| formula | space group | system | method | result |
|---|---|---|---|---|
| Cu₂CdGeSeS₃(112̄) slab | Cm, No. 8 | Cu termination above S, from the bulk band edges | r²SCAN | ionization potential 5.19 eV |
| CrTaF6 | I4/mmm | (001) surface, ending in F over CrTaF4, from the bulk band edges | r²SCAN | EA 3.68 eV |